DFT results

| Compound | Space group | Case | Theory | ΔEf [eV/atom] |
|---|---|---|---|---|
| tetragonal FeSnAs | #129 | - | r²SCAN+rVV10 | 0.0 |
| LaGa3N4 | I-42m | no spin | DFT (r2SCAN) | -0.7 |